| formula | space group | method | result |
|---|---|---|---|
| Sc₃Bi₂Se | Fddd | r²SCAN | product of λ and the phonons' mean square energy in r2SCAN 95 meV²; logarithmic mean energy of the phonons that couple in r2SCAN 16.0 meV |
| MgAg₃ | I4/mmm | r²SCAN | product of λ and the phonons' mean square energy in r2SCAN 54 meV²; logarithmic mean energy of the phonons that couple in r2SCAN 13.2 meV |
| Heusler ScCu₂Ga | - | r²SCAN | product of λ and the phonons' mean square energy in r2SCAN 98 meV²; logarithmic mean energy of the phonons that couple in r2SCAN 12.2 meV |
| NdThSb2 | I41/amd | r²SCAN | product of λ and the phonons' mean square energy in r2SCAN 41 meV²; logarithmic mean energy of the phonons that couple in r2SCAN 11.9 meV; thermodynamic critical field at 0 K 0 mT |
| hafnium indium carbide MAX phase | - | r²SCAN | product of λ and the phonons' mean square energy in r2SCAN 170 meV²; logarithmic mean energy of the phonons that couple in r2SCAN 19.3 meV |
| Dy₄PdGa₁₂ | Im3̄m | r²SCAN | product of λ and the phonons' mean square energy in r2SCAN 74 meV²; logarithmic mean energy of the phonons that couple in r2SCAN 13.5 meV |
| Sc₆CN₂ | C2/m | r²SCAN | product of λ and the phonons' mean square energy in r2SCAN 372 meV²; logarithmic mean energy of the phonons that couple in r2SCAN 33.3 meV |
| Sc3Sb2Se | Immm | r²SCAN | product of λ and the phonons' mean square energy in r2SCAN 98 meV²; logarithmic mean energy of the phonons that couple 18.2 meV |
| Hf₄GaC₃ | P6₃/mmc | r²SCAN | product of λ and the phonons' mean square energy in r2SCAN 229 meV²; logarithmic mean energy of the phonons that couple in r2SCAN 14.0 meV |
| FeB-type hafnium monosilicide | Pnma | r²SCAN | product of λ and the phonons' mean square energy in r2SCAN 111 meV²; logarithmic mean energy of the phonons that couple 20.6 meV |
| Sc₃RuB₇ | Cmcm | r²SCAN | product of λ and the phonons' mean square energy in r2SCAN 914 meV²; logarithmic mean energy of the phonons that couple in r2SCAN 44.7 meV |
| Cu₃Ga | I4/mmm | r²SCAN | product of λ and the phonons' mean square energy in r2SCAN 86 meV²; logarithmic mean energy of the phonons that couple in r2SCAN 14.2 meV |